MnFeTi(PO4)3 in R3c | r2SCAN+U shifted to the HSE06 gap | n∞ 1.81 | optical permittivity ε_opt 3.27 | optical constant n at 589 nm 1.86 | long-wavelength refractive-index anisotropy 0.021 | double refraction for 589 nm light 0.019 | Abbe no. 21
Ba4Mn3PuO12 in #12 | HSE06 | calculated VBM–CBM gap 2.77 eV
ScPd9In2 in P4/mmm | r2SCAN | unscreened intraband plasma energy 4.29 eV | minimum unscreened ħω_p over polarizations 3.48 eV | solar energy absorption of an opaque layer 39 % | daylight transmission at 10 nm thickness 15 % | bandwidth of hyperbolic dispersion 0.00 eV | average interband contribution to Im(ε) in the 800–2500 nm range 35
MnTi2S6 in #164 | r2SCAN+rVV10 | in-plane (ab) hole effective mass 0.49 m_e | hole eff. mass (c direction) 0.45 m_e